DFT results

In2SeS (P3m1), sheet, 4 layers / PBE+D3(BJ) (remark: doubtful) / IP 5.48 eV
Ni2Pt (I4/mmm) / DFT-LDA / calculated VBM–CBM gap 0.00 eV
Mn3O4 (I41/amd), Cu substituting for Mn (site 1 of 2), 1 in 12 / GGA-PBE (remark: not the ground state) / calculated E_gap (HOMO-LUMO) 0.000 eV
In3PSb2 (P3m1), Cd_{In} (next to 1 P and 3 Sb), 1 in 12 / GGA-PBE / electronic density of states near the Fermi level (within about 0.4 eV) 0.155 states/eV per atom
Zr4Co2FeNiIn2 (Amm2) / PET-OMat-S (machine-learned potential) / formation energy -0.36 eV atom⁻¹
Ti2HfBa3O9 (Pmm2), substitutional vanadium impurity at the Ti site, 1 in 4 / GGA-PBE (remark: doubtful) / maximum site-projected spin moment 0.868 Bohr magnetons
Pb3S2Se (P-3m1) / GGA-PBEsol / elastic constant C33 82.73 GPa / elastic constant C44 49.74 GPa / Hill-averaged Poisson ratio 0.267
BiSbTe3 (R3m), 2D sheet, 3 layers / PBE+D3(BJ) / calculated lowest direct band-gap energy E_dir 0.342 eV
Ba2H3NO6 (P-62m), Na_{Ba}, 1 in 4 / HSE (remark: doubtful: a reported test of magnetic order or of stability may not show what is said of it) / calculated widest band gap in the vicinity of the Fermi level 3.851 eV
In4GaP5 (R3m) / PET-OMat-S (machine-learned potential) / elastic constant C44 29.49 GPa / Hill-averaged Poisson ratio 0.268 / Vickers hardness (empirical model) 4.981 GPa / longitudinal wave velocity of the polycrystalline aggregate 4.822 km/s / vt (polycrystal) 2.713 km/s / θD from the mean sound velocity 306.0 K
WSSe, neutral W_{S} in a sheet, 36-atom cell / GGA-PBEsol (remark: doubtful) / electron affinity 4.08 eV
BaTe, (110) surface slab, about 10 Å thick / GGA-PBEsol / length of lattice vector a 4.917 Å / lattice parameter b 6.954 Å / average nearest-neighbor distance ⟨dNN⟩ 3.353 Å / thickness t measured between outermost atomic centres 7.330 Å
AlGa2In2Sb5(11-20) surface (R3m), 4.5 Å film / GGA-PBE / IP 4.89 eV
NbTaTiC3 (P3m1) / optB86b-vdW / electronic density of states near the Fermi level (within about 0.4 eV) 0.336 states/eV per atom
GaSrSiH(11-20) surface (P3m1), 8.4 Å film / HSE06@PBE / calculated lowest direct band-gap energy E_dir 1.154 eV
Ga3InAsPSb2 (Cm) / HSE (remark: doubtful: it includes the strain energy of another functional's geometry) / InGa3As2Sb2–InGa3P2Sb2 mixing energy (Cm endmembers as reference) 9.223 meV atom⁻¹
Sr2H2ClBr (P4mm), Se substituting for Cl, 1 in 4 / PBE+D3(BJ) (remark: doubtful: it includes the strain energy of another functional's geometry) / ΔE_sub 2.99 eV
AlGa5N6 (Cm), neutral Al_{Ga} (site 1 of 5), 24-atom cell / DFT-LDA / calculated widest band gap in the vicinity of the Fermi level 2.316 eV / calculated E_gap (HOMO-LUMO) 2.316 eV
Ni12Fe3Mn (P4/mmm) / GGA-PBEsol / total spin magnetic moment of the cell 19.27 Bohr magnetons / maximum site-projected spin moment 3.128 Bohr magnetons
rhombohedral FeBiO3 (R3c), P_{O}, 1 in 18 / HSE / calculated widest band gap in the vicinity of the Fermi level 0.798 eV / calculated E_gap (HOMO-LUMO) 0.148 eV / total spin magnetic moment of the cell 1 Bohr magnetons / maximum site-projected spin moment 3.928 Bohr magnetons
MnPS3 (C2/m), 2D sheet, 2 layers / rVV10 (remark: not the ground state) / IP 5.41 eV
Ga2CO (P3m1) / GGA-PBEsol / electronic density of states near the Fermi level (within about 0.2 eV) 0.124 states/eV per atom / VRH shear modulus G 60.62 GPa / modulus of elasticity (Hill average) 159.3 GPa / elastic constant C11 240.1 GPa / elastic constant C12 140.2 GPa / elastic constant C13 79.86 GPa
TiSiC2 (P63mc), neutral V_{C} (next to 3 Si and 1 Ti), 32-atom cell, from the pure elements / PET-MAD-S 1.6 (machine-learned potential) / defect formation enthalpy ΔHf 1.90 eV
AlPt3 (I4/mcm), neutral V_{Pt} (site 1 of 2), 32-atom cell / DFT-LDA / electronic density of states near the Fermi level (within about 0.4 eV) 0.547 states/eV per atom
Mn2PAsS6, sheet / GGA-PBE / calculated widest band gap in the vicinity of the Fermi level 0.262 eV / calculated E_gap (HOMO-LUMO) 0.172 eV
Zr2ScC3 (I4/mmm) / PET-OMAD-S (machine-learned potential) (remark: without LO-TO splitting) / highest-frequency Γ mode without LO–TO splitting 592 cm^-1
fcc Fe (Fm-3m), (001) surface, 3.5 Å film / GGA-PBEsol (remark: not the ground state; doubtful: it includes the strain energy of another functional's geometry) / surface energy σ 2.80 J/m2; vs expt.: Fe (γ, Fm-3m): mean surface energy = 2.15 J/m² (high temperature, printed temperature unit doubtful)
GaAlNAs (P3m1), (11-20) surface, 7.0 Å film / GGA-PBEsol / average nearest-neighbor distance ⟨dNN⟩ 2.011 Å / film thickness (nucleus to nucleus) 6.680 Å / smallest interatomic separation 1.833 Å
GaIn2P3(1 0 0) surface (Imm2), 6.1 Å film / GGA-PBEsol / surface energy σ 0.77 J/m2
Ge5Si7 (P1) / GGA-PBEsol / length of lattice vector a 3.920 Å / lattice parameter b 6.777 Å / unit-cell parameter c 10.35 Å
trigonal GeSb4Te7, neutral Ge_{Sb} (site 1 of 2), 36-atom cell / r2SCAN+rVV10 / average outward displacement of the defect's nearest neighbors -0.068 Å / maximum host-atom displacement Δr_max 0.101 Å
AlGa4InN6 (P3m1) / GGA-PBEsol / elastic constant C13 92.69 GPa / elastic constant C33 366.9 GPa / elastic constant C44 77.93 GPa / Hill-averaged Poisson ratio 0.274 / Vickers hardness (empirical model) 14.31 GPa